Computed values

1. clean (110) surface of rutile-phase SnO2 following HBr adsorption to a coverage of 4.7 molecules/nm², surface unit cell of 1.29 nm²: r2SCAN+rVV10 (remark: from a provisional projection; sensitive to the slab's thickness) average Br–Sn ICOHP of added Br bonded to 1 Sn -4.30 eV, mean ICOBI per Br–Sn bond, added Br with 1 Sn neighbors 0.64